Simulation summary

Calculations on an O atom (bonded to 1 Ga and 1 Zn; to 1 In, 1 Ga and 1 Zn without the defect; 1.48 Å from the defect) at interstitial H (charge +1; as a hydroxyl; nearest metals Zn at 2.5 Å, In at 2.6 Å, Ga at 2.6 Å, Zn at 2.6 Å and Zn at 2.8 Å) in amorphous InGaZnO4 of low density (4.75 g/cm³) with HSE06 on r2SCAN geometries (remark: such values missed their lab check; a learned potential made the glass; includes a lasting rearrangement of the glass) yield a C_Q(¹⁷O) of -4.75 MHz.